Computed values

Pbam PbZrO₃(001)/Pbcn Rh₂S₃(100) interface by r2SCAN+rVV10 => work of separation 1.04 J/m², shortest distance across 2.19 Å, interface dipole -1.59 eV
In₀.₄₃₇₅Al₀.₅₆₂₅As₀.₃₇₅Sb₀.₆₂₅/InAsSb (12.5% Sb) interface, strained to AlSb (001) by HSE06 with spin–orbit coupling => electron barrier from the first layer into the second -1.010 eV, hole barrier from the first layer into the second 0.062 eV, theoretical first layer's gap 1.050 eV, theoretical second layer's gap 0.102 eV
Pnma SrGd₂O₄(001) deposited on P4₂/mnm SnO₂(110) by r2SCAN+rVV10 with HSE06 band edges (remark: 4f levels left out) => valence offset (film less substrate) 1.79 eV, conduction offset (film less substrate) 4.03 eV
P6₃/mmc La(0001)/Fm3̄m NiSi₂(111) interface by r2SCAN+rVV10 => work of separation 3.40 J/m², shortest distance across 2.98 Å, contact potential -1.28 eV
amorphous SiO₂/largely crystalline HfO₂ with an oxide layer whose cations are 50% Dy and 50% Sr by r2SCAN with HSE06's opening (remark: a learned potential made the glass; 4f levels left out) => theoretical slab gap 4.834 eV
YSe on Si(110) by DFT-r2SCAN => interface energy 0.45 J/m²
TiSi(111) film on Si(001) substrate, Sc on the Ti site at the interface, 0.56×10¹⁴ atoms/cm² by DFT-r2SCAN (remark: an idealized interface; this method failed its lab check) => segregation energy (from the interior of TiSi) -0.69 eV, shift of the electron barrier (doped less clean) 0.01 eV
Ge_Ga at the Pt(001)/GaN(0001) interface, 1.42×10¹⁴ atoms/cm² by DFT-HSE06 (remark: the reference site may not be converged; a lone dopant may differ; an idealized interface; the same calculation in r2SCAN failed its lab check on Si and Ge) => segregation energy (from the interior of GaN) -1.82 eV
amorphous Al₀.₉B₀.₁O₁.₅ on top of Si by dielectric-dependent PBE0 (remark: a learned potential made the glass; this method failed its lab check) => theoretical insulator gap 7.367 eV
Ir₃Os in contact with amorphous ZrO₂ by DFT-r2SCAN (remark: a learned potential made the glass) => work function of the parted electrode 5.054 eV, unrelaxed work of separation 1.962 J/m²
B_Ge at the PdGe(001)/Ge(111) interface, 1.2×10¹⁴ atoms/cm² by DFT-r2SCAN (remark: an idealized interface; this method failed its lab check) => energy relative to the main interface site (in place of Ge, in the interior of Ge) 0.40 eV, energy relative to the main interface site (in place of Ge, in the sixth atomic layer of Ge) 0.31 eV, energy relative to the main interface site (in place of Ge, in the third atomic layer of Ge) 0.15 eV, energy relative to the main interface site (in place of Ge, in the second atomic layer of Ge) 0.04 eV, energy relative to the main interface site (in place of Ge, in the first atomic layer of Ge) 0.00 eV, energy relative to the main interface site (in place of Ge, in the interior of PdGe) 0.95 eV
Y₃Si₅ contact to In₂AsP(001) by DFT-r2SCAN => interface energy 0.01 J/m²
I4/mmm TiAl₃(112)/R3̄m CuAlO₂(112̄0) interface by r2SCAN+rVV10 => shortest distance across 1.91 Å, interface dipole 0.57 eV
P2₁/c La₂Si₂O₇(001)/P4₂/mnm RuO₂(101) interface by r2SCAN+rVV10 (remark: this method missed its lab check) => static permittivity of the film's bulk crystal along the normal 10.7, electronic permittivity of the film's bulk crystal along the normal 3.27
Sn contact to O-terminated diamond(110) by r2SCAN with HSE06 band edges (remark: this method failed its lab check) => electron barrier 3.85 eV, hole barrier 1.45 eV
I4/mcm TlInTe₂(110)/P2₁/c HfO₂(111̄) interface by r2SCAN+rVV10 => work of separation 0.47 J/m², shortest distance across 2.62 Å, interface dipole -0.43 eV
1L-ZrSe₂/1L-HfNBr by r2SCAN+rVV10 with HSE06 band edges => electron barrier from the lower sheet into the upper -0.898 eV
I41/amd YSi2(101) on Cmcm SrSn(001) by r2SCAN+rVV10 => work of separation 1.12 J/m², shortest distance across 2.78 Å, contact potential 0.12 eV
Pnma ZrPtGe(100) on Pm-3m KMgH3(100) by r2SCAN+rVV10 => shortest distance across 1.98 Å
Hf2Si on AlN(000-1) by r2SCAN with HSE06 band edges (remark: this method failed its lab check) => electron barrier 1.88 eV, hole barrier 3.73 eV
CuZn(110) on Si-ended RuSi(111) (caesium chloride structure) by r2SCAN+rVV10 => work of separation 2.46 J/m², work of adhesion (at most twice the metal's surface energy) 2.46 J/m², contact angle 58 degrees, spacing 1.72 Å
Tl(0001) bonded to Ti-terminated PbTiO₃(100) by r2SCAN+rVV10 with HSE06 band edges => electron barrier 0.64 eV
P-31m Ta2N(11-2-1) on Pbcm PbO(100) by r2SCAN+rVV10 => shortest distance across 1.94 Å, interface dipole 1.63 eV
P3̄m1 La₂O₃(0001) deposited on I4̄2d ZnCN₂(110) by r2SCAN+rVV10 with HSE06 band edges => valence offset (film less substrate) -0.03 eV, conduction offset (film less substrate) 0.32 eV